First-principles data

crystal; space group; functional; mixing enthalpy with respect to R3 ScIn₃O₆ and R3 ScGa₃O₆ [meV/atom]
rhombohedral ScInGa₂O₆; R3, #146; DFT (r2SCAN); 9.521